First-principles data

orthorhombic La2Pd6AsP (Pmmn, no. 59) / r2SCAN / reflectance at 450 nm: 42 % / reflectance at 550 nm: 49 % / reflectance at 633 nm: 49 % / reflectance at 650 nm: 49 %
orthorhombic ZrRh intermetallic (Cmcm, no. 63) / r2SCAN / reflectance at 450 nm: 43 % / reflectance at 550 nm: 51 % / reflectance at 633 nm: 53 % / reflectance at 650 nm: 55 %